DFT results

Crystal  Case  Functional  Remark  Result
m-HfO₂  tantalum on the hafnium site neighboring lutetium on the hafnium site, charge +1, spin 1/2, about C1 symmetry, nucleus: O with 2 Hf at 2.14 to 2.16 Å and 1 Lu at 2.33 Å, with the most spin  HSE06 hybrid DFT  -  p-orbital spin population in the atom's PAW sphere 0.642 electrons
wurtzite GaN alloyed with Ca and Ti at 16.7% and 16.7% of the cation sites, respectively  (0001) film at +2% biaxial strain, one quasi-random Ga32Ca8Ti8N48 cell, uniform polarization reversal through the layered hexagonal structure  DFT (PBEsol)  not checked against measurements  polarisation switching barrier 261.9 meV per formula unit; end-point energy difference of the switching path (final minus initial) at fixed dopant arrangement 1.7 meV per formula unit; Ps = ΔP/2 along the c axis 111.8 μC/cm2
amorphous gallium zinc oxide with an atomic Ga:Zn ratio of 2:1  O atom (bonded to 2 Ga and 1 Zn; 2.83 Å from the defect) at interstitial H (charge -1; as H on metal; nearest metals Ga at 1.6 Å, Ga at 2.7 Å, Zn at 3.0 Å, Zn at 3.0 Å and Ga at 3.1 Å)  r2SCAN meta-GGA  not checked against measurements; a learned potential made the glass; usually not the lowest form at this charge; without the cell's charged background, about 0.2 eV higher per unit of positive charge; with the core hole its sign may differ  initial-state O 1s core-level binding energy shift relative to the O average in the defect-free film 0.14 eV; initial-state O 1s core-level binding energy shift relative to the same atom in the defect-free structure -0.04 eV
ZnO  oxygen vacancy neighboring silver on the zinc site, net spin 0 μB at charge +1 and 1 μB at charge 0  HISS  one charge is never the lowest (negative U); such values missed their lab check  vertical electron photoionization energy of the defect in charge state 0 2.27 eV; vertical emission energy for radiative hole capture at charge state 0 1.19 eV
loss of one Cl atom from adsorbed SiCl₃F to the Si/Ti-terminated Ti₅Si₃(0001) surface, leaving SiCl₂F* and Cl*  -  rev-vdW-DF2  the program warned about an electronic state; the barrier may be too low, as DFT didn't follow the whole path  TS Si···Cl distance (bond cleavage) 2.67 Å; imaginary frequency of the transition state (magnitude, rigid slab) 24 1/cm; Bader charge on the adsorbate in the transition state (net) -1.29 e; ZPVE correction to the forward barrier height 0.00 eV
the gas-phase dissociative ionization e⁻ + Pt(CO)2(PMe3) → Pt(CO)(PMe3)⁺ + CO + 2 e⁻  -  r²SCAN-D4//ωB97X-D3(BJ)  not checked against measurements  reaction threshold energy from thermochemistry at 0 K 8.85 eV
4H-SiC  interstitial carbon neighboring scandium on the silicon site, on the quasi-cubic site of Si, net spin 1 μB at charge 0 and 0 μB at charge -1, in a metastable form at charge -1  r2SCAN meta-GGA  such values missed their lab check  free-to-bound emission linewidth at 0 K (hole capture in charge state -1) 0.44 eV
Zr/Ni(100), single adatom at a close-packed step  -  transition-state theory on r²SCAN+rVV10 with RPBE's prefactor  this method missed its lab check on barriers; the adatom is metastable, as it's lower once it enters or rearranges the surface; the prefactor is assumed, and may be tenfold off  exchange rate per path for step descent at 25 °C 940 s⁻¹; exchange rate per path for step descent at 100 °C 71000 s⁻¹; exchange rate per path for step descent at 250 °C 9.9e+06 s⁻¹; exchange rate per path for step descent at 400 °C 1.5e+08 s⁻¹